compound & space group & method & width of hyperbolic range [eV] & mean interband ε2 from 800 to 2500 nm \\
\hline
Ca4AgAl3 & Pmm2 & r2SCAN & 0.00 & 30 \\
Ga8Rh3Sr3 & No. 71 & r2SCAN & 0.00 & 37 \\
CuNi3Mg2 & No. 166 & r2SCAN & 0.00 & 37 \\
Ga2RuCa2 & No. 71 & r2SCAN & 0.00 & 25 \\
ScNi4Ga & Cmmm & r2SCAN & 0.00 & 44 \\
In2PtPdBa & No. 129 & r2SCAN & 0.00 & 33 \\
Nb14RhPd & Cmmm & r2SCAN & 0.00 & 69 \\
In5Te & No. 65 & r2SCAN & 0.00 & 71 \\
Zn2Pt2MgLa & No. 164 & r2SCAN & 0.00 & 35 \\
SnGaRh2Ca & No. 129 & r2SCAN & 0.00 & 39 \\
Pd2Mg3Ba2 & No. 12 & r2SCAN & 0.00 & 37 \\
La4As2PTe & No. 10 & r2SCAN+rVV10 & 0.00 & 0.90 \\